Simulation summary

* KCuHfS₃ (#63), (001)-oriented surface: r2SCAN+rVV10 surface formation energy 0.7 J m⁻²
* La₃AgSnS₇ (#173), (101̄0)-oriented surface: r2SCAN+rVV10 surface formation energy 0.8 J m⁻²
* PtGe15Te8Se8 (P1), (103) surface: DFT (r2SCAN) (remark: may be polar) surface formation energy 0.2 J m⁻²
* Cd2ZnO3 (Cmc21), (100) surface: DFT (r2SCAN) surface formation energy 1.0 J m⁻²
* SrLa₄Si₃O₁₃ (#173), (0001)-oriented surface: DFT (r2SCAN) surface formation energy 0.9 J m⁻²
* A15 Mo₃Ir, (221)-oriented surface: DFT (PBEsol) surface formation energy 3.2 J m⁻²
* antifluorite potassium oxide, (111)-oriented surface: r2SCAN+rVV10 surface formation energy 0.3 J m⁻²
* C1b MnCoSb, (110)-oriented surface: DFT (r2SCAN) surface formation energy 1.4 J m⁻²
* Cu4Al3 (R-3), (14-50) surface: DFT (r2SCAN) surface formation energy 1.2 J m⁻²
* A15 triniobium aluminide, (221)-oriented surface: DFT (r2SCAN) surface formation energy 2.2 J m⁻²
* Lu3Sb5O12 (I-43m), (411) surface: DFT (r2SCAN) (remark: perhaps lowered by a distortion) surface formation energy 0.9 J m⁻²
* Hf₂AlN MAX phase, (101̄1)-oriented surface: DFT (PBEsol) surface formation energy 2.0 J m⁻²